Task: estimate the LAK on r2SCAN geometries result for an O atom (bonded to 2 In and 2 Ga at 1.89 to 2.21 Å) in InGaZnO₄ (amorphous, quench rate = 270 K/ps) (quenched structure 4, no defects) (remark: such values missed their lab check; a learned potential made the glass).
Answer: NQCC C_Q for ¹⁷O -0.80 MHz